gaseous RhBr2⁻ (triplet, anion of: rhodium dibromide) was studied in ωB97M-V//ωB97X-D3(BJ) (remark: the singlet is spin-contaminated, so the true gap is probably about twice this), where its singlet–triplet splitting ΔEST (singlet minus triplet, no ZPE) equals 0.41 eV.
gaseous RhO(OH) (name: hydroxooxorhodium) was studied in PBE0-D3(BJ)//ωB97X-D3(BJ) (remark: the singlet is spin-contaminated, so the true gap is probably about twice this), where its singlet–triplet splitting ΔEST (singlet minus triplet, no ZPE) equals 0.17 eV.